Simulation summary

We ran r²SCAN+U+rVV10 on K₂FeBr₄ (#2) and found that its computed least direct gap is 2.93 eV. We ran HSE06 on CsEuP₄O₁₂ (#14) and found that its computed band gap is 3.66 eV. When ZrInSb (#129) is calculated with r²SCAN+rVV10, the permittivity at 633 nm (ε1) is -2.2 and the permittivity at 633 nm (ε2) is 37. We ran r2SCAN on ScZnAl (#194) and found that its electrons per atom (filled shells, Sc 3d) is 2.1, its band centre from the Fermi level (filled shells, Sc 3d) is -1.66 eV, its electrons per atom (filled shells, Zn 3d) is 9.9, its band centre from the Fermi level (filled shells, Zn 3d) is -7.49 eV, its electrons per atom (filled shells, Al 3p) is 3.0 and its band centre from the Fermi level (filled shells, Al 3p) is -2.56 eV.